DFT results

* Mg5STe3Se [Cm]: HSE06 mixing enthalpy with respect to Imm2 Mg5SSe4 and Imm2 Mg5STe4 6.781 meV atom⁻¹